Formula & Space group & Case & Method & Remark & Result \\
\hline
GeHgSe & P3m1 & (11-20)-oriented surface, 5.9 Å thick & MS0 & doubtful: it includes the strain energy of another functional's geometry & surface energy 0.14 J/m² \\
Ir2CoNiAl4 intermetallic & P4/mmm & silver atom occupying a nickel lattice site (AgNi), substituted fraction x = 1/4 & DFT-HSE06 & - & density of states within about 0.4 eV of the Fermi level 0.210 states/eV per atom; spin polarisation near the Fermi level 28.43 %; net spin moment of the cell 4.449 μB; largest spin moment on one atom 1.480 μB \\
NaCl-type CeO & - & (1 1 0)-oriented surface, 12.2 Å thick & DFT-r2SCAN & - & work function 2.51 eV \\
calcium indium nitride (Ca3InN3) & P6_3/m & (0001)-oriented surface, 5.0 Å thick & DFT-HSE06 & - & calculated band gap 1.93 eV \\
barium scandium tin oxide (Ba3ScSn2O9) & P-3m1 & sulfur atom occupying an oxygen lattice site (SO) (next to 2 Sn), substituted fraction x = 1/18 & DFT-r2SCAN & - & substitution energy 3.05 eV \\
TaNb2W3 & P4/mmm & (110) surface, 9.1 Å film & vdW-DF-cx & - & density of states within about 0.2 eV of the Fermi level 0.809 states/eV per atom \\
Hg7Se4Te4Zn & P3m1 & - & PBEsol+D3(BJ) & - & calculated band gap 0.00 eV \\
yttrium silver selenide (YAgSe2) & P-3m1 & (11-20)-oriented surface, 12.1 Å thick & DFT (LDA) & - & ionization energy 5.55 eV \\
Ga-III & I4/mmm & (1 0 1)-oriented surface, 9.5 Å thick & DFT (LDA) & doubtful & density of states within about 0.2 eV of the Fermi level 0.286 states/eV per atom \\
Se4Sr5Te & I4/m & (0 0 1)-oriented surface, 12.6 Å thick & HSEsol & - & ionization energy 5.09 eV \\
titanium silicide (TiSi2) & P3_212 & tin atom occupying a titanium lattice site (SnTi), substituted fraction x = 1/9 & optB88-vdW & - & density of states within about 0.4 eV of the Fermi level 0.399 states/eV per atom \\
Sr2PdNi3Sn4 intermetallic & P-4m2 & neutral tin vacancy (VSn) (site 2 of 3), 30-atom host supercell, chemical potentials taken from the elemental phases & DFT-PBEsol & - & formation energy 2.41 eV \\